compound	symmetry	case	method	result
Mg2Ge3	C2/m, No. 12	-	PBEsol	heat of formation 0.0 eV atom⁻¹
C5H4N2O3Se2	P-1, No. 2	cell parameters taken from C5H4N2O3S2	r2SCAN+D3(BJ)	directional harmonic mean hole mass ⟨1/mh*⟩⁻¹ 2.034 m_e
rutile-type WO2	-	-	r2SCAN	density of states within about 0.2 eV of the Fermi energy 0.296 states/eV per atom
ordered HfS1.5Se0.5	R3m, No. 160	-	r2SCAN+D3(BJ)	mass per unit volume 6.447 g/cm³; average nearest-neighbor distance 2.580 Å; unit-cell parameter a 3.554 Å; lattice parameter c 75.16 Å; mean distance d_avg of the 6 nearest atoms from the Hf site 2.591 Å
Ga5In2PSb6	R3m, No. 160	pressure: 0.5 GPa	HSE06	theoretical band-gap energy 0.0 eV
ZnPd4Sr2Si3	P-4m2, No. 115	-	SevenNet-0 (machine-learned potential)	elastic constant C44 24.81 GPa; νH 0.396; aggregate compressional wave velocity VP 4.308 km/s; transverse acoustic velocity vT in polycrystalline form 1.791 km/s; Debye temperature from elastic constants 225.8 K
PbBeZn2Te4	P3m1	-	BEEF-vdW	directional harmonic mean hole mass ⟨1/mh*⟩⁻¹ 0.347 m_e; median photon energy of the optical transitions 3.663 eV
TaZr2TiN2	Amm2	-	WC	atomic volume 14 A^3/atom